Fe5Be2Si (I4/mcm) | r²SCAN | density ρ 6.40 g cm⁻³ | cohesive energy 4.62 eV per atom | electronic density of states at the Fermi level N(E_F) 0.305 per eV per atom
Cu₃Si (Pmmn, No. 59) | r2SCAN+rVV10 | density ρ 7.88 g cm⁻³ | cohesive energy 4.38 eV per atom | electronic density of states at the Fermi level N(E_F) 0.249 per eV per atom
Ag₂Cu₂O₅Se (P1̄, No. 2) | r2SCAN+rVV10 | heat of formation -0.62 eV per atom
V₅Cr₃O₁₂ (I2₁3, No. 199) | r2SCAN+U (remark: the magnetic order is undecided) | highest magnetic moment on any atom 2.48 μ_B | magnetic polarization J 1.08 T | lowest energy among non-FM spin configurations, referenced to FM 0.7 meV per magnetic atom
AlGaScFeN₄ (Pc, No. 7) | r²SCAN | highest magnetic moment on any atom 3.55 μ_B | magnetic polarization J 0.00 T | lowest energy among non-FM spin configurations, referenced to FM -43 meV per magnetic atom
Sn₂ZnV₂ (C2/m, No. 12) | r²SCAN | heat of formation 0.11 eV per atom
Pd₄Nb₃C₃ (P2₁/m, No. 11) | r²SCAN | density ρ 9.29 g cm⁻³ | ΔE vs. competing phases 227 meV/atom | cohesive energy 6.08 eV per atom | electronic density of states at the Fermi level N(E_F) 0.50 per eV per atom
Li₁₆FeTi₆NbSi₈O₄₁ (Pm, No. 6) | r²SCAN | heat of formation -2.80 eV per atom